{"compound": "BaRh₂P₂", "space_group": "I4/mmm, no. 139", "system": "element: Rh", "method": "r2SCAN, initial state alone", "mean initial-state estimate of the Rh 3d5/2 binding energy [eV]": 307.71, "range of the initial-state estimates of Rh 3d5/2 over the sites [eV]": 0.00}
{"compound": "CaRh₂P₂", "space_group": "I4/mmm, no. 139", "system": "element: Rh", "method": "r2SCAN, initial state alone", "mean initial-state estimate of the Rh 3d5/2 binding energy [eV]": 307.21, "range of the initial-state estimates of Rh 3d5/2 over the sites [eV]": 0.00}